Computed values

crystal  symmetry  method  V/N [Å³ per atom]
ZnSc₁₁W₁₂O₄₈  P1  r2SCANh  11.5
monazite-type lanthanum chromate(V)  -  r2SCAN+rVV10  13.5